PBE0-D3(BJ) gives the gas-phase reaction Ru(allyl)2(CO)2 → Ru(allyl)2(CO) + CO (remark: this method missed its lab check) an enthalpy of bond dissociation at 298 K of 166.3 kJ mol⁻¹ and a molar reaction entropy Δ_rS_m at 298 K and 1 bar of 157 J/(mol K). RPBE ΔSCF on r²SCAN+rVV10 geometries predicts that an N atom (bonded to 2 C) of gaseous N,N'-dimethylacetamidine (HMe-amd) (isolated molecule) has a N 1s binding energy (referenced to the vacuum level, calibrated to one measured line) of 403.03 eV and a N 1s core-level shift with respect to N bound to 3 H atoms in gaseous NH3 of -2.49 eV. ωB97M-V/SMD//B3LYP-D4 with no outer waters gives BOF3²⁻ (aq) (four-coordinate tetrahedral, total spin 0) a Wiberg index W_B–F of 0.61 and a B–oxo bond order (Wiberg) of 1.22. ωB97M-V/SMD//B3LYP-D4 with no outer waters predicts that the aqueous half-reaction [AsO(OH)3] + 2 H⁺ + 2 e⁻ ⇌ [As(OH)3] + H2O (remark: this method missed its lab check; the method's mean absolute error on like measurements is 0.49 V) has an E°_red (vs. SHE) of 0.65 V. ωB97M-V//r²SCAN+rVV10 gives the reaction O-Si(nPr)Cl2* + H2O → O-Si(nPr)Cl(OH)* + HCl (co-reactant's ligand exchange; following O-H* + Si(nPr)Cl3 → O-Si(nPr)Cl2* + HCl; the grafted Si is bonded to one O of the surface) on alpha-cristobalite SiO2 (101) surface, single silanol coverage 4.9 /nm² (slab model with a 1.63 nm² lateral cell) (remark: r2SCAN+rVV10 missed its lab check on barriers) a transition-state energy relative to the adsorbed state of 0.63 eV, a transition state energy with respect to the isolated reactants of 0.08 eV, a reverse reaction barrier relative to the adsorbed product state of 0.75 eV and a ΔE‡_overall, largest rise from any state to a subsequent one, desorption step included of 0.63 eV. HSE06 on r²SCAN geometries predicts that an O atom (bonded to 1 In, 1 Ga and 2 Zn at 1.86 to 2.19 Å) in amorphous InGaZnO4 (defect-free, quenched sample 2) (remark: such values missed their lab check; a learned potential made the glass) has a ¹⁷O quadrupole coupling C_Q (eQV_zz/h) of 4.99 MHz. optB88-vdW//rev-vdW-DF2 predicts that the reaction Ru(MeCp)2* + H* → Ru(MeCp)* + MeCpH* on Ru(0001) (MeCpH: 1-methylcyclopentadiene) (remark: the same calculation in rev-vdW-DF2 missed its lab check; the path may rise further; only an estimate, as no saddle converged) has a ΔE‡ from the separately adsorbed reactants of 1.40 eV. B2GP-PLYP-D3(BJ)//ωB97X-D3(BJ) predicts that the Cl-loss channel forming TaCl2Br⁻ in DEA to gaseous TaCl3Br (remark: not checked against measurements) has a reaction threshold energy from thermochemistry at 0 K of 3.09 eV. r²SCAN+rVV10 predicts that one CH4 molecule in organosilicate glass (SiCOH) with one methyl group to three Si (modelled as Si30C10O55H30) (at one cell's bottleneck, centred 1.27 Å from the nearest atom of the undisturbed glass, closest contact H to H 2.01 Å) (remark: not checked against measurements; the glass is a bond-switching model) has a percolation barrier for permeation through the glass, measured from the free gas of 0.48 eV, a diffusion barrier (highest point on the lowest-barrier path through the glass, relative to the lowest-energy site) of 0.74 eV and a change in the permeation barrier due to zero-point motion of 0.07 eV. ωB97M-V//ωB97X-D3(BJ) predicts that the reaction GeH2F2(g) → GeH2F(g) + F(g) (remark: not checked against measurements) has an energy required to break the bond at T = 0 K of 5.48 eV. r2SCAN predicts that Mn-for-Al substitution at the Σ5 (310)[001] symmetric tilt grain boundary in RuAl of CsCl type (solute at the Al site with the most free volume, 1 atom per 0.84 nm²) (remark: not checked against measurements) has an energy change on moving the solute from a substitutional site in bulk RuAl to the segregation site of -0.17 eV. r²SCAN-D4/SMD//B3LYP-D4 gives aqueous Si-O scission with H3PO4 as the etching species (Si(OH)F2-OSiH3 cluster for SiO2) (3 additional explicit water molecules, 1 M etchant, associative mechanism) (remark: this method missed its lab check; the change with temperature is unreliable) a log₁₀(k_TST/s⁻¹) per bond (80 °C, [etchant] = 1 M) of 4.7 and a log₁₀(k_TST/s⁻¹) per bond (160 °C, [etchant] = 1 M) of 4.3. LDA gives wz-GaN with a cation-site Sc concentration of 41.7% ((0001)-oriented film at +1% biaxial strain, single Ga28Sc20N48 special quasirandom structure) (remark: not checked against measurements) a thickness-extensional coupling factor squared, k_t² of 22.8 %. ωB97M-V//ωB97X-D3(BJ) predicts that the gas-phase dissociative ionization e⁻ + SnMe2I → SnMe2⁺ + I + 2 e⁻ (remark: not checked against measurements) has a reaction threshold energy from thermochemistry at 0 K of 9.41 eV. DD-r²SCAN gives the Hf self-interstitial in m-HfO2 (net spin moment: 0 μB for charge +4, 1 μB for charge +3) (remark: an unsure charge correction; such values missed their lab check) a PL FWHM (0 K, electron capture, initial charge +4) of 0.50 eV. ωB97X-D3(BJ) gives the transition state of the gas-phase oxidative addition Rh(C2H4)2(acac) + H2 → RhH2(C2H4)2(acac) (singlet path; acac: acetylacetonate) a H···H distance (breaking bond) of 1.08 Å, a breaking H···H Mayer bond order of 0.41, a Rh-H distance (shorter forming bond) of 1.60 Å, a Rh-H Mayer bond order (shorter forming bond) of 0.56, a Rh-H distance (longer forming bond) of 1.63 Å and a Rh-H Mayer bond order (longer forming bond) of 0.51. RPBE//rev-vdW-DF2 gives on Ni(111), the step BH2OC(CH3)(CHC(CH3)(O))(a) → acac(a) + BH2(a) (acac: acetylacetonate) (remark: the reactant is unbound in this method, so this means little) an activation energy (Ea) relative to the adsorbed reactant state of 0.77 eV. PBEsol gives wz-AlN with a cation-site B concentration of 16.7% (zero external stress, random alloy modelled by one Al40B8N48 SQS) an ε⊥(0) relative to c at fixed strain of 8.98 and a static dielectric constant along c at fixed strain of 10.50. r2SCAN gives a W-for-Sc substitution in ordered Sc0.125Al0.875N (No. 8) (chemically ordered alloy) a QTAIM charge of the W atom with the defect in the +3 charge state of 2.56 e, a QTAIM charge of the W atom with the defect in the +2 charge state of 2.26 e, a QTAIM charge of the W atom with the defect in the +1 charge state of 1.94 e and a QTAIM charge of the W atom with the defect in the 0 charge state of 1.49 e. LAK on r²SCAN geometries predicts that Si3Ge (space group P-4m2) with 4.17% of the Si atoms replaced by Ga (1.5×10²¹ cm⁻³) (ordered alloy, periodic array of neutral dopants, site beside 2 Si and 2 Ge, at the undoped r2SCAN lattice, site symmetry mm2, no spin-orbit coupling) (remark: the same calculation in HSE06 missed its lab check; another form is close in energy, and other methods may prefer it) has a m*h,opt of 0.384 m_e and a bare free-carrier plasmon energy of 2.33 eV. scalar-relativistic LDA gives a neutral Co atom interacting with a neutral Pb atom in vacuum (lowest-lying state found, classical elastic scattering, repulsive part of the interaction, vs. relative kinetic energy) (remark: not checked against measurements) a diffusion cross section at 100 eV of 4.66 Å², a diffusion cross section at 300 eV of 2.99 Å², a diffusion cross section at 1000 eV of 1.67 Å² and a diffusion cross section at 3000 eV of 0.929 Å². LDA predicts that Ti-substituted Hf0.5Zr0.5O2 with the tetragonal P42/nmc structure and an Ti cation fraction of 9.38% (zero external stress, random alloy modelled by one Zr15Hf14Ti3O64 SQS) (remark: the same calculation in r2SCAN+rVV10 missed its lab check) has a mean static k value at fixed strain of 46.6, a lowest principal static dielectric constant at constant strain of 19.6, an intermediate principal static dielectric constant at constant strain of 55.4 and a highest principal component of the static clamped-strain permittivity of 64.7. B3LYP-D4/C-PCM predicts that the third transition state in the aqueous cleavage of the Si-N bond of Si(NH2)2(OH)-NHSiH3 (a cluster model of silicon nitride) by HF with H3PO4 (3 further explicit waters, etchant at 1 mol/L, its parts already together, associative path; at this point: 2 H transfers) has a Si(central)–N(leaving) bond length of 1.822 Å and an imag. freq. (abs. value) of 541 cm-1. r2SCAN predicts that Cl substituting for Al at the metastable form of the coincidence interface of RuAl(110) with O-terminated α-quartz SiO2(0001) (A = 1.26 nm² per solute, coincidence lattice of 10:6 surface meshes, azimuthal rotation 0°, SiO2 strained by 1.1% and -1%) (remark: this method missed its lab check; an idealized interface, with no sites tried inside the SiO2; the partner has distorted; the clean interface may be only metastable; may not be fully relaxed; the host has moments that may be an artifact; the interface was relaxed in a higher electronic state; the conductor would break within itself first; the fracture surfaces are metastable; the bare oxygen-rich face may have a lower form) has a change in Griffith work of interfacial separation per solute atom (Rice-Wang, negative if embrittling), solute on the RuAl fracture surface of -1.55 eV and a change in interfacial work of separation ΔW_sep per area, solute on the RuAl side after fracture of -0.20 J m-2.